Simulation summary

When the undissociated basal screw dislocation in hexagonal InN (P63mc, No. 186) (Burgers vector 1/3⟨11-20⟩, line along ⟨11-20⟩, core structure: shuffle set, in the middle of a six-membered ring, dipole array with cores 17 Å apart) is calculated with HSE06 on r²SCAN geometries (remark: not checked against measurements; the cell has little or no gap, so it may not be converged), the E/L (core + elastic) is 0.945 eV/Å.

We ran r²SCAN+rVV10 on the band of the antisymmetric deformation of CH3 bonded to Si (6 modes per cell) at the reacting site after the step O-H* + SiMe3(NMe2) → O-SiMe3* + HNMe2 on 4H-SiC(0001):OH (1 OH per top Si) (in-plane cell area of 1.0 nm²) (remark: an idealized termination; the product may have lower forms) and found that its position of the band's lowest-lying mode in the harmonic approximation is 1427 1/cm, its upper end of the band's harmonic frequency range is 1481 1/cm, its ω_harm for an E-field along the surface normal is 1467 1/cm and its harmonic wavenumber ν̃ probed by an in-plane electric field is 1455 1/cm.